## YBiSe3 (Pnma, no. 62)
DFT-PBE results
net magnetization: 0.00 μ_B/atom

## TaBr4 (C2/m)
DFT-HSE06 results
theoretical band gap: 1.86 eV

## Ca3As4 (Fdd2, no. 43), gap: G0W0, wavelength: 589, thickness: 500
r2SCAN with independent particles and G0W0's gap, at long wavelengths results
static refractive index in the independent-particle approximation: 3.30
zero-frequency birefringence at the independent-particle level: 0.544

## CuPO4 (C2/c, no. 15)
vdW-DF3-opt2 results
net magnetization: 0.00 μ_B/atom

## β-tin tetraborate
DFT-r2SCAN results
net magnetization: 0.00 μ_B/atom

## Ta3C2N (P6_3/mmc, no. 194)
DFT-r2SCAN results
theoretical density: 14.62 g/cm³
formation energy ΔEcp relative to the most competing phases: 19 meV atom⁻¹
atomisation energy per atom: 8.21 eV per atom
DOS at EF: 0.14 per eV per atom

## BaUAu4Si4 (P4/mmm, no. 123)
DFT-PBE results
net magnetization: 0.00 μ_B/atom

## cesium hexafluoroniobate (P3m1, no. 156)
PBE0 results
formation energy per atom: -3.32 eV per atom

## defect chalcopyrite cadmium gallium telluride
r2SCANh results
formation energy per atom: -0.51 eV per atom

## Na2CoFeO4 (R-3m, no. 166)
r2SCAN+U results
theoretical density: 4.45 g/cm³

## ordered Mg0.5Zn0.5O (P3m1, no. 156)
DFT-r2SCAN results
theoretical density: 4.73 g/cm³
atomisation energy per atom: 4.43 eV per atom

## Ga(SO4)F (C2/c, no. 15)
r2SCAN+rVV10 results
atomic volume: 11.0 Å³ per atom